Ba5O4 (#87); r²SCAN+rVV10; magnetic moment 0.00 μ_B/atom